Computed values

## BZr [Cmcm]
r²SCAN results
DOS near EF (about ±0.4 eV): 0.617 states/eV per atom
largest normal-mode wavenumber at the simulation cell's Brillouin-zone center: 608.1 cm-1

## BiGa3Te6 [R3m], in the BiSb3Te6 lattice
r2SCAN+rVV10 results
remark: without LO-TO splitting
highest Γ-point phonon frequency: 166 cm-1